DFT results

crystal & symmetry & system & functional & remark & Ru-rich equilibrium activation enthalpy of diffusion via V_Ru, with its most stable site as the zero of energy [eV] & equilibrium E$_{a}$ for Al-vacancy-assisted diffusion from the ground-state site, Ru-rich [eV] & equilibrium E$_{a}$ for Ru-vacancy-assisted diffusion from the ground-state site, Al-rich [eV] & Al-rich equilibrium activation enthalpy of diffusion via V_Al, with its most stable site as the zero of energy [eV] \\
\hline
RuAl & Pm-3m, #221 & Mg solute, chemical-potential range limited by precipitation of the pure elements or by vacancies forming spontaneously, without other compounds as competing phases & RPBE on r²SCAN geometries & the same calculation in r2SCAN missed its lab check; this route is in doubt & 3.83 & 5.13 & 2.29 & 8.66 \\